Q: What does r2SCAN give for the (100) surface of Y3GeC (Cmcm) (7.4 Å film)?
A: The density of states within about 0.4 eV of the Fermi energy is 0.497 states/eV per atom.

Task: estimate the HISS result for Hf<sub>8</sub>C<sub>3</sub>N<sub>4</sub> (#12).
Answer: density of states within about 0.4 eV of the Fermi energy 0.176 states/eV per atom

Q: What does r2SCAN give for Pt<sub>Te</sub><sup>×</sup> in Ti<sub>6</sub>PtTe<sub>2</sub> (#189) (27-atom supercell)?
A: The density of states within about 0.4 eV of the Fermi energy is 0.878 states/eV per atom.

Task: estimate the r2SCAN result for a neutral B vacancy in Sc2Rh6B (Fm-3m) (36-atom cell).
Answer: density of states within about 0.4 eV of the Fermi energy 0.747 states/eV per atom

Task: estimate the SG4 result for TaNbW<sub>6</sub>S<sub>12</sub>Se<sub>4</sub> (#44).
Answer: density of states within about 0.4 eV of the Fermi energy 0.218 states/eV per atom

Q: What does r2SCAN+D3(BJ)-ATM+SOC give for Pt<sub>24</sub>HfIn<sub>15</sub> (#187)?
A: The density of states within about 0.4 eV of the Fermi energy is 0.257 states/eV per atom.

Task: estimate the BEEF-vdW result for Y<sub>3</sub>IrPtAgIn<sub>3</sub> (#143).
Answer: density of states within about 0.4 eV of the Fermi energy 0.555 states/eV per atom

Q: What does r2SCAN give for Si<sub>Al</sub> in L21 Co<sub>2</sub>FeAl (site fraction 1/8) (remark: doubtful)?
A: The density of states within about 0.4 eV of the Fermi energy is 0.283 states/eV per atom and the spin polarization near E<sub>F</sub> is 26.90 %.

Task: estimate the r2SCAN result for CrIr₆Ti (P4/mmm).
Answer: density of states within about 0.4 eV of the Fermi energy 0.743 states/eV per atom, spin polarization near E<sub>F</sub> 26.67 % and largest atomic spin magnetic moment 2.189 μ_B

Task: estimate the PBEsol result for V<sub>Zr</sub><sup>×</sup> (4-fold site) in Zr<sub>6</sub>PtGe<sub>2</sub> (#157) (27-atom supercell).
Answer: density of states within about 0.4 eV of the Fermi energy 0.939 states/eV per atom

Q: What does HSE06 give for La<sub>Ba</sub> in BaPt<sub>3</sub>Cu<sub>2</sub> (#191) (site fraction 1/6)?
A: The density of states within about 0.4 eV of the Fermi energy is 0.228 states/eV per atom.

Q: What does HSE06 give for Zr<sub>Sr</sub> in SrY<sub>2</sub>Al<sub>9</sub> (#166) (site fraction 1/4)?
A: The density of states within about 0.4 eV of the Fermi energy is 0.376 states/eV per atom.

Task: estimate the mBEEF result for Ta<sub>Pu</sub> in PuNiGa (#157) (site fraction 1/9) (remark: not the ground state).
Answer: density of states within about 0.4 eV of the Fermi energy 1.923 states/eV per atom, spin polarization near E<sub>F</sub> 72.13 %, net spin magnetisation per cell 41.45 μ_B and largest atomic spin magnetic moment 5.308 μ_B

Q: What does PBEsol give for In<sub>Ag</sub><sup>×</sup> (next to 12 Ag) in Au<sub>3</sub>Ag<sub>5</sub>In<sub>4</sub> (#156) (48-atom supercell)?
A: The density of states within about 0.4 eV of the Fermi energy is 0.324 states/eV per atom.

Task: estimate the PBEsol result for O<sub>C</sub> (site 2 of 8) in TaNbC<sub>2</sub> (#160) (O doping level: 4.17%).
Answer: density of states within about 0.4 eV of the Fermi energy 0.329 states/eV per atom

Task: estimate the HSEsol+SOC result for Li<sub>Sn</sub> in hexagonal Ti<sub>3</sub>Sn (site fraction 1/6).
Answer: density of states within about 0.4 eV of the Fermi energy 0.668 states/eV per atom

Q: What does rev-vdW-DF2 give for AsBr₆La₆Sb₂ (P3̄1m)?
A: The density of states within about 0.4 eV of the Fermi energy is 0.427 states/eV per atom and the E<sub>mix</sub> (ref. La<sub>2</sub>SbBr<sub>2</sub> and La<sub>2</sub>AsBr<sub>2</sub>, both P-3m1) is 6.286 meV atom⁻¹.

Q: What does PBEsol give for Ti<sub>8</sub>C<sub>4</sub>N<sub>3</sub>O (#166)?
A: The density of states within about 0.4 eV of the Fermi energy is 0.329 states/eV per atom.

Task: estimate the PBEsol result for Sc3Pd2Ge4 (C2/m).
Answer: density of states within about 0.4 eV of the Fermi energy 0.422 states/eV per atom

Task: estimate the r2SCAN result for Sc2PdPt3Zn3 (Cm).
Answer: density of states within about 0.4 eV of the Fermi energy 0.318 states/eV per atom and E<sub>mix</sub> (ref. Sc<sub>2</sub>Pt<sub>4</sub>Zn<sub>3</sub> and Sc<sub>2</sub>Pd<sub>4</sub>Zn<sub>3</sub>, both C2/m) -7.115 meV atom⁻¹

Q: What does LDA give for TaWS4 (P-6m2)?
A: The density of states within about 0.4 eV of the Fermi energy is 0.346 states/eV per atom.

Q: What does r2SCAN+D3(BJ) give for Ga<sub>Si</sub> (site 1 of 3) in Nb<sub>2</sub>W<sub>3</sub>Si<sub>3</sub>C<sub>8</sub> (#156) (Ga doping level: 16.7%)?
A: The density of states within about 0.4 eV of the Fermi energy is 0.418 states/eV per atom.

Task: estimate the r2SCAN result for Pd<sub>Pt</sub> in Ba<sub>6</sub>PtNi (#163) (site fraction 1/4).
Answer: density of states within about 0.4 eV of the Fermi energy 0.839 states/eV per atom

Q: What does HSE06 give for Pd<sub>3</sub>Cu<sub>3</sub>Sn<sub>2</sub> (#47)?
A: The density of states within about 0.4 eV of the Fermi energy is 0.321 states/eV per atom.

Q: What does r2SCAN give for Ca<sub>2</sub>La<sub>2</sub>Ir<sub>8</sub>As<sub>7</sub>P (#107)?
A: The density of states within about 0.4 eV of the Fermi energy is 0.440 states/eV per atom.

Q: What does LDA give for Ga<sub>Si</sub> in GeSiC (#119) (site fraction 1/10)?
A: The density of states within about 0.4 eV of the Fermi energy is 0.107 states/eV per atom.

Task: estimate the LDA result for RhNbSe<sub>2</sub>Te<sub>2</sub> (#6).
Answer: density of states within about 0.4 eV of the Fermi energy 0.312 states/eV per atom

Q: What does MS-B86bl give for Zr<sub>Ta</sub> in ScTaFe<sub>4</sub> (#216) (site fraction 1/4)?
A: The density of states within about 0.4 eV of the Fermi energy is 0.652 states/eV per atom, the spin polarization near E<sub>F</sub> is -2.48 %, the net spin magnetisation per cell is 26.74 μ_B and the largest atomic spin magnetic moment is 2.094 μ_B.

Task: estimate the r2SCAN+SOC result for Al<sub>Pt</sub><sup>×</sup> (10-fold site) in CaPt<sub>4</sub>Al<sub>6</sub> (#187) (66-atom supercell).
Answer: density of states within about 0.4 eV of the Fermi energy 0.332 states/eV per atom

Task: estimate the MS-B86bl result for BaGaSnSb<sub>3</sub> (#11).
Answer: density of states within about 0.4 eV of the Fermi energy 0.226 states/eV per atom

Task: estimate the HSE06 result for Sr<sub>La</sub> in MgLaRhGe<sub>2</sub> (#119) (site fraction 1/5).
Answer: density of states within about 0.4 eV of the Fermi energy 0.387 states/eV per atom

Task: estimate the PBEsol result for Sc<sub>4</sub>AlSeS<sub>2</sub> (#10).
Answer: density of states within about 0.4 eV of the Fermi energy 0.457 states/eV per atom